Simulation summary

crystal; symmetry; system; theory; remark; result
Ag₂AlCu₂; Immm, orthorhombic; ε_biax = +1.2% in the (100) plane; r²SCAN; -; "electronic DOS in a window of about ±0.2 eV centered on the Fermi energy 0.260 states/eV per atom; strain energy 1.929 meV/atom; average in-plane stress (σxx + σyy)/2 (tensile > 0) 1.801 GPa"
ZrGeO4; I41/a; -; PBE; doubtful; directionally averaged hole effective mass (harmonic mean) 1.558 m₀